Within r2SCAN meta-GGA, ZrPdAl2 in P4/mmm, tetragonal is found to have an average interband dielectric loss factor ε″ over the 800–2500 nm band of 30.